DFT results

Compound & System & Theory & Remark & net adsorbate charge (Bader partitioning of the electron density) [e] & Δφ on adsorption [eV] & Highest harmonic vibrational frequency of the adsorbate [1/cm] \\
\hline
CH$_{3}$O on N(CH$_{3}$)$_{2}$/Mo(110) at a precoverage of 4.5 N(CH$_{3}$)$_{2}$/nm² & 1.12 nm² cell & rev-vdW-DF2 & the layer rearranges into a higher form than its reference, and a lower one may exist & -0.65 & -0.14 & 2980 \\
Al(C2H5)3 adsorbed on Al/Sc-terminated Al3Sc(111) precovered with 2.5 Me-amd per nm² & 2.03 nm² cell, Me-amd: N,N'-dimethylacetamidinate & rev-vdW-DF2 & the layer rearranges into a higher form than its reference, and a lower one may exist & -0.34 & 0.25 & 2997 \\
atomic hydrogen adsorbed on the Rh(211) surface at a cyclopentadienyl precoverage of 1.7 nm⁻² & 1.78 nm² cell & rev-vdW-DF2 & the search may have missed a lower arrangement of the layer & -0.20 & 0.04 & 1292 \\
SiHCl$_{3}$ on Si-terminated tetragonal MoSi$_{2}$(112) with 6.5 preadsorbed Br atoms per nm² & 1.24 nm² cell & rev-vdW-DF2 & the surface itself rearranges; the layer rearranges into a lower form than its reference & -0.01 & 0.18 & 2233 \\